Computed values

gas-phase electron-impact dissociative ionization e + SiI₄ → SiI₃⁺ + I + 2e
functional: ωB97M-V//ωB97X-D3(BJ)
remark: not checked against measurements
thermochemical threshold at 0 K: 10.00 eV

gas-phase dissociative electron attachment e⁻ + BH(OEt) → BH⁻ + OEt
functional: CCSD(T)//ωB97X-D3(BJ)
remark: not checked against measurements; a structure keeps a stray imaginary mode
thermochemical threshold at 0 K: 4.89 eV

the gas-phase dissociative electron attachment e⁻ + PF2Cl → PFCl⁻ + F
functional: ωB97M-V//ωB97X-D3(BJ)
remark: not checked against measurements
thermochemical threshold at 0 K: 4.13 eV

electron-induced heterolytic cleavage CH₃F → CH₃⁺ + F⁻ in the gas phase
functional: PBE0-D3(BJ)//ωB97X-D3(BJ)
remark: not checked against measurements
thermochemical threshold at 0 K: 11.38 eV

F⁻ production by DEA to gas-phase SiF₂(NH₃) with SiF(NH₃) as the neutral fragment
functional: B2GP-PLYP-D3(BJ)//ωB97X-D3(BJ)
remark: not checked against measurements
thermochemical threshold at 0 K: 3.08 eV

the gas-phase dissociative ionization e⁻ + WFCl4 → WCl4⁺ + F + 2 e⁻
functional: ωB97M-V//ωB97X-D3(BJ)
remark: not checked against measurements
thermochemical threshold at 0 K: 12.49 eV

the gas-phase ion-pair formation e⁻ + InCl2(NHtBu) → InCl(NHtBu)⁺ + Cl⁻ + e⁻
functional: r2SCAN-D4//ωB97X-D3(BJ)
remark: not checked against measurements
thermochemical threshold at 0 K: 7.20 eV

gas-phase dissociative ionization e⁻ + EtC≡CEt → CH3CHCCCH2CH3⁺ + H + 2 e⁻, parent molecule: 3-hexyne
functional: r2SCAN-D4//ωB97X-D3(BJ)
thermochemical threshold at 0 K: 10.51 eV

dissociative electron attachment to gas-phase ZrCl₃(NCO) forming NCO⁻ and ZrCl₃
functional: B2GP-PLYP-D3(BJ)//ωB97X-D3(BJ)
remark: not checked against measurements
thermochemical threshold at 0 K: 1.61 eV

the gas-phase dissociative ionization e⁻ + TiCpMe2 → TiMe2 + Cp⁺ + 2 e⁻
functional: B2GP-PLYP-D3(BJ)//ωB97X-D3(BJ)
remark: not checked against measurements
thermochemical threshold at 0 K: 12.45 eV

the gas-phase ion-pair formation e⁻ + GaCl2(NHtBu) → GaCl2⁻ + NHtBu⁺ (rearranged) + e⁻
functional: PBE0-D3(BJ)//ωB97X-D3(BJ)
remark: not checked against measurements
thermochemical threshold at 0 K: 5.28 eV

gas-phase dissociative ionization e⁻ + BBr3(thf) → BBr3 + THF⁺ + 2 e⁻, thf: tetrahydrofuran
functional: PBE0-D3(BJ)//ωB97X-D3(BJ)
remark: not checked against measurements
thermochemical threshold at 0 K: 9.85 eV

gas-phase dissociative ionization e⁻ + HfCp2(OMe) → HfCp(OMe) + Cp⁺ + 2 e⁻
functional: PBE0-D3(BJ)//ωB97X-D3(BJ)
remark: not checked against measurements
thermochemical threshold at 0 K: 12.61 eV

gas-phase dissociative ionization e⁻ + SiMe(OH) → SiMe + OH⁺ + 2 e⁻
functional: ωB97M-V//ωB97X-D3(BJ)
remark: not checked against measurements
thermochemical threshold at 0 K: 18.27 eV

gas-phase dissociative ionization e⁻ + MeOCH2CH2OMe → CH3OCH2CH2O + CH3⁺ + 2 e⁻, parent molecule: 1,2-dimethoxyethane
functional: CCSD(T)//ωB97X-D3(BJ)
thermochemical threshold at 0 K: 13.32 eV

I⁺ fragment ion production via e⁻ + MgClI → MgCl + I⁺ + 2e⁻ in the gas phase
functional: r2SCAN-D4//ωB97X-D3(BJ)
remark: not checked against measurements
thermochemical threshold at 0 K: 13.73 eV

reaction InH₃(CO)(g) + e⁻ → InH₃⁻(g) + CO⁺(g) + e⁻
functional: CCSD(T)//ωB97X-D3(BJ)
remark: not checked against measurements
thermochemical threshold at 0 K: 13.66 eV

gas-phase ion-pair formation e⁻ + PhCOOH → C7H5O2⁺ (SMILES [O]C(=O)c1ccccc1) (rearranged) + H⁻ + e⁻, parent molecule: benzoic acid
functional: PBE0-D3(BJ)//ωB97X-D3(BJ)
remark: not checked against measurements
thermochemical threshold at 0 K: 11.43 eV

gas-phase dissociative electron attachment e⁻ + HiPr-amd → iPr-amd + H⁻, parent molecule: N,N'-diisopropylacetamidine
functional: r2SCAN-D4//ωB97X-D3(BJ)
remark: not checked against measurements
thermochemical threshold at 0 K: 3.17 eV

gas-phase electron-impact dissociative ionization e + WO₂(NH₂)₂ → WO(NH₂)₂⁺ + O + 2e
functional: r2SCAN-D4//ωB97X-D3(BJ)
remark: not checked against measurements
thermochemical threshold at 0 K: 14.36 eV

Cl-loss channel forming MoCl(CO)₂⁻ in DEA to gaseous MoCl₂(CO)₂
functional: ωB97M-V//ωB97X-D3(BJ)
remark: not checked against measurements
thermochemical threshold at 0 K: 1.71 eV

gas-phase dissociative electron attachment e⁻ + SiMe(OEt)2 → SiMe(OEt) + OEt⁻
functional: B2GP-PLYP-D3(BJ)//ωB97X-D3(BJ)
remark: not checked against measurements
thermochemical threshold at 0 K: 1.77 eV

gas-phase dissociative ionization e⁻ + Nb(NtBu) → Nb + NtBu⁺ (rearranged) + 2 e⁻
functional: r2SCAN-D4//ωB97X-D3(BJ)
remark: not checked against measurements
thermochemical threshold at 0 K: 10.98 eV

the gas-phase dissociative ionization e⁻ + ZnF(NH2) → ZnF⁺ + NH2 + 2 e⁻
functional: CCSD(T)//ωB97X-D3(BJ)
remark: not checked against measurements
thermochemical threshold at 0 K: 12.96 eV

gas-phase dissociative ionization e⁻ + BH2(NMe2) → BH(NMe2) + H⁺ + 2 e⁻
functional: r2SCAN-D4//ωB97X-D3(BJ)
remark: not checked against measurements
thermochemical threshold at 0 K: 17.90 eV

dissociative electron attachment to gas-phase (CF₃)₂C=CH₂ giving F⁻ + CF₃C(CF₂)CH₂, parent molecule: hexafluoroisobutene
functional: ωB97M-V//ωB97X-D3(BJ)
remark: not checked against measurements
thermochemical threshold at 0 K: 1.54 eV

dissociative electron ionisation of isolated BCl₂(OH₂) (products: BCl₂, H₂O⁺, 2 e⁻)
functional: CCSD(T)//ωB97X-D3(BJ)
remark: not checked against measurements
thermochemical threshold at 0 K: 12.84 eV

gas-phase dissociative electron attachment e⁻ + hfac → CF3C(O)CHCO⁻ + CF3, parent molecule: the neutral radical of the hexafluoroacetylacetonato ligand
functional: r2SCAN-D4//ωB97X-D3(BJ)
remark: not checked against measurements
thermochemical threshold at 0 K: -0.50 eV

gas-phase dissociative ionization e⁻ + Se(vinyl)Cl → SeCl + C2H3⁺ + 2 e⁻
functional: CCSD(T)//ωB97X-D3(BJ)
remark: not checked against measurements
thermochemical threshold at 0 K: 11.66 eV

gas-phase dissociative ionization e⁻ + Cu(NH2)(acac) → Cu(NH2) + acac⁺ (rearranged) + 2 e⁻, acac: acetylacetonato
functional: ωB97M-V//ωB97X-D3(BJ)
remark: not checked against measurements
thermochemical threshold at 0 K: 11.47 eV

gas-phase dissociative electron attachment e⁻ + YCl3(SMe2) → YCl2(SMe2) + Cl⁻
functional: ωB97M-V//ωB97X-D3(BJ)
remark: not checked against measurements
thermochemical threshold at 0 K: 2.20 eV

gas-phase dissociative ionization e⁻ + Mg(NH2)(OiPr) → Mg(NH2) + OiPr⁺ (rearranged) + 2 e⁻
functional: PBE0-D3(BJ)//ωB97X-D3(BJ)
remark: not checked against measurements
thermochemical threshold at 0 K: 9.54 eV